crystal, symmetry, system, functional, remark, result
"NiI2/δ-Ni2Si(100) (Ni-terminated, axes b < a < c)", -, -, optB88-vdW//rev-vdW-DF2, "the same calculation in rev-vdW-DF2 missed its lab check; some starts fell apart, so it may be short-lived", "adsorption energy (negative if bound) -4.52 eV; formation energy (against Ni(s), HI(g) and H2(g)) -3.79 eV"
polar orthorhombic Hf0.5Zr0.5O2 (space group 29) with a cation-site C fraction of 3.12%, -, "fully relaxed, single Zr16Hf15CO64 SQS", r²SCAN, not checked against measurements, mean optical permittivity 4.80
the reaction CH2* → CH* + H* on Ru(0001), -, -, harmonic transition-state theory on RPBE//rev-vdW-DF2, -, "log10 of the forward rate constant in s⁻¹ (200 °C) 12.8; log10 of the forward rate constant in s⁻¹ (300 °C) 12.9; log10 of the forward rate constant in s⁻¹ (400 °C) 12.9; log10 of the backward rate constant in s⁻¹ (300 °C, per site at unit coverages) 7.7"
Sc(cyclo[C(CH2)CHCHCHCH])(MeCp) adsorbed on Al/Sc-terminated Al3Sc(111), -, -, rev-vdW-DF2, -, net Bader charge on the adsorbate -0.43 e; work function change on adsorption (one adsorbate per 2.03 nm²) -0.58 eV; highest harmonic wavenumber of the adsorbate 3149 cm-1
Cu self-diffusion along the coincidence interface of Cu(111) with Al-terminated α-Al2O3(0001), -, "13:4 heterointerface supercell, azimuthal angle 13.9°, misfit strain of -4.2% and -4.2% accommodated in Al2O3", GGA-PBEsol, the same calculation in r2SCAN missed its lab check; an idealized interface; the cell's two interfaces act on each other across the thin layer, migration barrier of the Cu vacancy (along [-101]) 1.17 eV; migration barrier of the Cu vacancy (along [1-21]) 1.17 eV
amorphous SiO2 with 4.1 OH per 100 Å² of surface, -, "reaction BuNH2 → C4H10N* + H* (by N-H scission, opening one of the surface's Si-O bonds; BuNH2 = butylamine), 1.45 nm² periodic slab model", ωB97M-V//r²SCAN+rVV10, r2SCAN+rVV10 missed its lab check on barriers; one patch of a glass that a learned potential made; the slab has a lower form, activation barrier (from the adsorbed state) 1.54 eV; transition-state energy (relative to the separated reactants) 0.31 eV
clean silicon (001) 2×1 surface with SB steps of the rebonded type, -, "reaction SiHCl3(g) → SiCl3* + H* (dissociative adsorption) at the two atoms of the upper terrace's last dimer (bare Si and bare Si), 4.73 nm² simulation cell", rev-vdW-DF2//r²SCAN+rVV10, "r2SCAN+rVV10 missed its lab check on barriers; the steps were kept buckled, though a level form with spins is lower in some methods", activation barrier (from the adsorbed state) 0.49 eV; transition-state energy (relative to the separated reactants) 0.04 eV; reverse barrier 2.20 eV; overall barrier (largest rise from any state to a later one) 0.49 eV
amorphous Si3N4 surface terminated with 4.3 NH2 and 4.3 NH per nm², -, "etch step (*N)2Si(OH)2 + H2O(g) → (*N)Si(OH)3 + *NH (H2O breaking the Si-N back bond; once the site has reacted with 1 H2O), 1.16 nm² slab cell, reaction at the Si with starting bonds of 1.63 and 1.66 Å to O and 1.75 and 1.79 Å to N, of which the 1.75 Å one is cleaved", r²SCAN+rVV10, "its edge-sharing tetrahedra may be unusually reactive; one patch of a glass that a learned potential made; one site of one small amorphous model; the surface is metastable, as it has a lower form", zero-point correction to the reaction energy (from the separated reactants to the product) 0.15 eV
amorphous Al2O3 with 7.2 OH per 100 Å² of surface, -, "inhibitor layer of pyridine (bound by pyridine → pyridine*), 1.11 nm² periodic slab model", rev-vdW-DF2//r²SCAN+rVV10, r2SCAN+rVV10 missed its lab check on layers' densities and losses; one more molecule would fit; one patch of a glass that a learned potential made; the slab has a lower form, saturation coverage (until sites run out or further molecules gain over 0.5 eV less than the first) 0.9 molecules per nm²
Al–acac bond scission (Al(acac)I2* → AlI2* + acac*) over Al/Co-terminated CoAl(110), -, acac: acetylacetonate, r²SCAN+rVV10//rev-vdW-DF2, "the same calculation in rev-vdW-DF2 missed its lab check; an adsorbate has partly split; the program warned about an electronic state; the barrier may be far too high, as the path may not begin at the reactant's lowest pose; the slab's lower magnetic state isn't used", activation barrier from the adsorbed reactant 1.62 eV
N at the Σ9 (221)[1-10] symmetric tilt grain boundary in fcc Ir, -, one solute atom per 0.89 nm², r²SCAN, only its sign was checked against measurements, Rice-Wang change in the work of separation per solute atom (negative if embrittling) (solute left where the cleavage finds it) -2.02 eV; change in the work of separation per area (solute left where the cleavage finds it) -0.36 J/m²
gas-phase dissociation CaMe2 → CaMe + CH3, -, -, r²SCAN-D4//ωB97X-D3(BJ), not checked against measurements, bond dissociation energy at 0 K 1.92 eV
otherwise clean GaN(10-10), -, "band of the antisymmetric Ga-N stretch of NH bonded to three Ga (mixed with the skeletal bend at NH bonded to three Ga; one mode per cell) at the reacting site before the step H* + H* → H2(g) (at two bonded surface atoms (Ga-H and N-H)), slab model with a cell area of 1.3 nm²", r²SCAN+rVV10, "not checked against measurements; less sure, as it couples to atoms that were held", "infrared intensity (per cell, field normal to the surface) 0.0 km/mol"
surface reaction RhCl(PF3)2(ads) + AlH2(ads) → Rh(PF3)2(ads) + AlH2Cl(ads) on Rh(111), -, -, rev-vdW-DF2, this method puts whole depositions too far uphill; a bond is so stretched that an adsorbate may be little more than its pieces, reaction energy (each species adsorbed separately) -0.67 eV
shandite Rh3Tl2S2, -, r2SCAN-relaxed structure, HSE, -, ballistic conductance per area (across the (0001) plane) 0.370 ×10¹⁵ S/m²; ballistic conductance per area (across the (10-10) plane) 0.370 ×10¹⁵ S/m²; ballistic conductance per area (across the (11-20) plane) 0.369 ×10¹⁵ S/m²; ballistic conductance per area (across the (10-11) plane) 0.373 ×10¹⁵ S/m²
Al, Fm-3m, "random distribution of interstitial hydrogen, 12.0 defects per 100 lattice sites, static lattice, directionally averaged", LDA + Kubo-Greenwood on PBEsol geometries, not checked against measurements, residual resistivity 7.1 μΩ cm; residual resistivity per defect concentration 0.59 μΩ cm per % of sites
reaction MoF* → Mo* + F* on Mo/N-terminated β-Mo2N(001), -, -, optB88-vdW//rev-vdW-DF2, this method puts whole depositions too far uphill, reaction energy (each species adsorbed separately) 0.68 eV
substitutional C at the O site in an amorphous Al2O3 stack between TiN(001) electrodes, -, "distance to the outermost electrode plane 2.1 Å, interface 1, neighbours: 3 Al, 1 Ti, sheet density 8.6×10¹³ cm⁻²", LAK, one site in one model, number of Bader electrons that the electrode gains from the defect -0.86; Bader charge of the C atom -2.55 e
COH* dissociation into OH* and C* on the Al/Ir-terminated IrAl(110) surface, -, -, r²SCAN+rVV10//rev-vdW-DF2, not checked against measurements, reaction energy (each species adsorbed separately) 0.37 eV
[Ni(C7H6N2)(H2O)5]2+ cation in aqueous media, -, "octahedral, triplet, ligand bound by 1 ring N, protonated at ring N; ligand, in any protonation state: benzimidazole", B3LYP-D4/C-PCM with no outer waters, -, bond length from Ni to the ligand's ring N 2.039 Å; shortest bond length from Ni to water 2.105 Å; longest bond length from Ni to water 2.112 Å
SiBr3 adsorbed on Si-terminated HfSi(210) (axes b < c < a), -, -, rev-vdW-DF2, -, net Bader charge on the adsorbate -0.80 e; work function change on adsorption (one adsorbate per 1.07 nm²) 0.49 eV; highest harmonic wavenumber of the adsorbate 396 cm-1
solid Mo(C15H22)(CO)3 (C15H22 has SMILES Cc1ccc2c(c1)C(C)(C)CCCC2C), -, "molecular crystal, space group P212121, 4 formula units per primitive cell, hypothetical packing copied from the Cr analogue", r²SCAN+rVV10//rev-vdW-DF2, the same calculation in rev-vdW-DF2 missed its lab check on differences between like compounds, static sublimation energy (no vibrations) 136.8 kJ/mol; sublimation enthalpy at 298 K (estimated as the static energy minus 2RT) 131.8 kJ/mol
"breakup of surface-bound SiBrCl2 into surface-bound SiBrCl and Cl fragments on (021)-oriented, Si-terminated C49 TiSi2 (crystal axes chosen so that a < c < b)", -, -, r²SCAN+rVV10//rev-vdW-DF2, not checked against measurements, reaction energy (each species adsorbed separately) -0.69 eV
Ti(NH2)I2/TiN(100) with mixed N/Ti termination, -, -, rev-vdW-DF2, -, N-H bond length within the adsorbate 1.02 Å